Formula & Symmetry & System & Theory & Remark & Result \\
\hline
TiMo$_2$S$_5$Se & - & Br substituting for S (Br$_\text{S}$) (site 1 of 5) in a sheet, 1 in 15 & DFT (r2SCAN) & doubtful & E$_{vac}$ − E$_F$ 5.76 eV \\
AuLi7N2 & #65 & O incorporated on the N sublattice (O_N), 1 of 12 replaced & r2SCAN+rVV10 & - & ΔE$_{sub}$ -4.32 eV \\
monoclinic Bi$_4$SiGeO$_{10}$ & Cm & - & DFT (PBEsol) & - & mean atomic volume 14.1 Å³ per atom \\
tetragonal WCo$_2$Al & P4/mmm & (110) facet, 7.6 Å film & SOGGA & - & N(E) within ~0.2 eV of E$_F$ 0.957 states/eV per atom \\
wurtzite MgS & - & (11$\bar{2}$0) facet, 18.1 Å film & hybrid DFT (HSE06) & - & mean distance to the closest neighbouring atom 2.418 Å; vertical distance between the film's topmost and bottommost nuclei 16.29 Å; shortest interatomic distance 2.354 Å \\
orthorhombic MgSnPAs & I2$_1$2$_1$2$_1$ & - & RS-DDH & - & calculated largest gap near E$_F$ 1.571 eV; calculated ε(lowest unoccupied) − ε(highest occupied) 1.571 eV \\
Cs2IrCl4Br2 & I4/mmm & (100) surface, 11.1 Å film & DFT (r2SCAN) & - & mean distance to the closest neighbouring atom 2.651 Å; vertical distance between the film's topmost and bottommost nuclei 10.77 Å; shortest interatomic distance 2.331 Å \\
monoclinic Rb$_2$Li$_4$Ac$_2$BiSb$_3$ & Cm & - & hybrid DFT (HSE06) & - & Debye temperature from elastic constants 198.3 K \\
orthorhombic Co$_5$PdHfGe$_4$ & Amm2 & - & DFT (r2SCAN) & - & calculated energy gap 0.00 eV \\
rutile GeO$_2$ & P4$_2$/mnm & Be substituting for Ge (Be$_\text{Ge}$), 1 in 16 & hybrid DFT (HSE06) & doubtful: it includes the strain energy of another functional's geometry & ΔE$_{sub}$ 4.78 eV \\
rhombohedral MgCN$_2$ & R$\bar{3}$m & Pd substituting for Mg (Pd$_\text{Mg}$), 1 in 16 & DFT-LDA & - & net magnetic moment of the simulation cell (spin only) 1.998 Bohr magnetons; highest spin moment of any atom 1.040 Bohr magnetons \\
tetragonal Sc$_3$Pt$_2$Au & P4/mmm & Pd substituting for Pt (Pd$_\text{Pt}$), 1 in 8 & r2SCAN+SOC & - & N(E) within ~0.4 eV of E$_F$ 0.573 states/eV per atom \\